MACE-MPA-0 (machine-learned potential) predicts that substitutional Ga on the Zn site (Ga_Zn) in Zn2Sn2PSb3 (space group C2) (1 in 8) has a substitutional energy of -0.05 eV.

PET-OMAD-S (machine-learned potential) gives substitutional Sn on the Se site (Sn_Se) in stannite-type CZGSe (1 in 16) a substitutional energy of 1.75 eV.

r²SCAN+SOC gives a neutral In-on-Y antisite in YAuIn (space group P31m) (27-atom cell) a D(E) averaged from about 0.4 eV below to about 0.4 eV above E_F of 0.391 states/eV per atom.

DFT-LDA gives Yb2Pd2In (space group P4/mbm) (remark: doubtful: the average over energy may be far from the value at the Fermi level itself, and can even change the other way) a D(E) averaged from about 0.4 eV below to about 0.4 eV above E_F of 4.535 states/eV per atom.

r²SCAN gives a neutral Ru antisite on the Sc site (Ru_Sc) (next to 4 Pt and 4 Ru) in Sc3Ru2Pt (space group P-3m1) (36-atom cell, from the pure elements) a defect formation energy of 3.07 eV.

SevenNet-0 (machine-learned potential) gives RuCo5Al6 (space group Cmmm) (remark: without LO-TO splitting) a highest Γ-point phonon frequency of 357 1/cm.

vdW-DF3-opt2 gives a neutral vacancy on the Si sublattice (V_Si) (6-fold site) in Sr10Si10O (space group C2/m) (42-atom cell) a D(E) averaged from about 0.4 eV below to about 0.4 eV above E_F of 0.343 states/eV per atom.

GGA-PBEsol gives substitutional Al on the Ti site (Al_Ti) in titanium mononitride (TiN) (1 in 16) a D(E) averaged from about 0.4 eV below to about 0.4 eV above E_F of 0.371 states/eV per atom.

optB86b-vdW gives a (010) slab of BaCuSn (space group C2/m) (8.7 Å film) a calculated band gap E_g of 0.00 eV.

EV93 gives substitutional vanadium on the Y site in yttrium tetraboride (YB4) (space group P4/mbm) (1 in 8) a D(E) averaged from about 0.4 eV below to about 0.4 eV above E_F of 0.180 states/eV per atom, a total spin magnetic moment of the cell of 0.004 μ_B and a maximum site-projected spin moment of 0.002 μ_B.

HISS gives Zr2TiGaC (space group Cmcm) an atomic volume of 16.5 Å^3/atom.

PBEsol+DMFT predicts that the (110) surface of TiTa2Se4 (space group C2/m) (13.1 Å film) has a largest long-lived d-shell local moment in the paramagnetic state of 1.226 μ_B, a largest instantaneous d-shell magnetic moment of 1.871 μ_B and an effective mass enhancement of 2.017.